Calculated properties

N2 adsorbed on Al/Co-terminated CoAl(110) / optB88-vdW//rev-vdW-DF2 (remark: the same calculation in rev-vdW-DF2 missed its lab check) / Ead (negative = bound): -0.91 eV / formation energy w.r.t. NH3(g) + H2(g): 0.64 eV
Ti(CH3CH(CH3)O)4 adsorbed on Si-terminated C54-TiSi2(111) / RPBE//rev-vdW-DF2 (remark: the same calculation in rev-vdW-DF2 missed its lab check) / Ead (negative = bound): 0.54 eV / energy of formation from Ti(s), CH4(g), H2O(g) and H2(g): 7.31 eV
TaCl5 adsorbate on an ε-TaN(10-11) slab with N termination / r2SCAN+rVV10//rev-vdW-DF2 (remark: the same calculation in rev-vdW-DF2 missed its lab check) / Ead (negative = bound): -4.55 eV / E_form (ref. Ta(s), HCl(g), H2(g)): -8.72 eV
SiMe3(NHSiMe3) adsorbed on fluorinated monoclinic HfO2(-111), with 18.3 F per nm², coverage 0.76 per nm², intact / rev-vdW-DF2//r2SCAN+rVV10 (remark: not checked against measurements; the surface is metastable, as it has a lower form; a bond of the surface opens) / energy of adsorption, negative when adsorption is favorable: -0.56 eV
ZnEt2 adsorbed on β-Si3N4(0001) with 6.0 F and 6.0 NH per nm², coverage 0.67 per nm², intact / HSE06-D3//r2SCAN+rVV10 (remark: not checked against measurements) / energy of adsorption, negative when adsorption is favorable: -0.58 eV
HCHO adsorbed on the Ir(111) surface precovered with 13.6 × 10^14 F atoms/cm², 1.03 nm² cell / rev-vdW-DF2 (remark: this method missed its lab check on clean surfaces) / Ead (negative = bound): -1.73 eV
AlMeCl2 adsorbed on bare Si(100), with buckled dimers (p(2×2)), coverage 0.85 per nm², intact / ωB97M-V//r2SCAN+rVV10 (remark: the same calculation in r2SCAN+rVV10 missed its lab check; counts from the monomer, though the vapour can be largely dimers; at best metastable, as a reacted form is lower in r2SCAN+rVV10) / energy of adsorption, negative when adsorption is favorable: -2.32 eV
C2H6 adsorbed on bare Si0.5Ge0.5(100), with buckled dimers (p(2×2)), coverage 0.82 per nm², intact / RPBE-D3//r2SCAN+rVV10 (remark: the same calculation in r2SCAN+rVV10 missed its lab check; one random arrangement of the alloy) / energy of adsorption, negative when adsorption is favorable: -0.24 eV